First-principles data

Task: estimate the HSE result for InScGaN3 (Cc, #9).
Answer: mean distance from In to its 4 nearest neighbours 2.155 Å and mean distance from Sc to its 4 nearest neighbours 2.092 Å

Q: What does r²SCAN+D3(BJ) give for In3Al5Se8 (Cm, #8)?
A: The mean distance from In to its 4 nearest neighbours is 2.659 Å and the mean distance from Al to its 4 nearest neighbours is 2.487 Å.